Calculated properties

We ran PBEsol ΔSCF on r2SCAN+rVV10 geometries on a C atom (bonded to O and 2 C, and to O of the surface) of intact adsorbed hexafluoroacetylacetone (enol) on hydroxylated m-HfO₂(001) at a bridging OH coverage of 7.6 nm⁻² (coverage 0.95 per nm²) (remark: not checked against measurements; at best metastable, as a reacted form is lower) and found that its core-level C 1s binding-energy shift (relative to C bonded to O and 2 C in gaseous Hhfac, 1.23, 1.43 and 1.54 Å from its heavy neighbours) is -0.36 eV.

We ran r2SCAN ΔSCF on r2SCAN+rVV10 geometries on a C atom (in C8H24MoN4; bonded to 3 H and N; one of 8 alike) of reacted Mo(NMe2)4 (inserted into a surface Si-O bond) on amorphous SiO₂ with a surface fluorine density of 4.1 nm⁻² (coverage 0.69 per nm²) (remark: not checked against measurements; one small patch, and a learned potential made the glass; the surface is metastable, as it has a lower form; other products may be lower) and found that its core-level C 1s binding-energy shift (relative to C bonded to 3 H and N in gaseous Mo(NMe2)4) is 0.02 eV, its initial-state part of the C 1s shift (relative to C bonded to 3 H and N in gaseous Mo(NMe2)4) is 0.58 eV and its final-state (screening) part of the C 1s shift (relative to C bonded to 3 H and N in gaseous Mo(NMe2)4) is -0.56 eV.

We ran r2SCAN ΔSCF on r2SCAN+rVV10 geometries on a C atom (bonded to 3 H and Al; C-Al 1.99 Å) of intact adsorbed AlMe2Cl on hydroxylated m-ZrO₂(-111) at a bridging OH coverage of 4.5 nm⁻² (coverage 0.75 per nm²) (remark: not checked against measurements; partly dissociated, with a bond stretched by over 18%; a bond of the surface opens) and found that its core-level C 1s binding-energy shift (relative to C bonded to 3 H and Al in gaseous AlMe2Cl) is -1.89 eV, its initial-state part of the C 1s shift (relative to C bonded to 3 H and Al in gaseous AlMe2Cl) is -0.55 eV and its final-state (screening) part of the C 1s shift (relative to C bonded to 3 H and Al in gaseous AlMe2Cl) is -1.34 eV.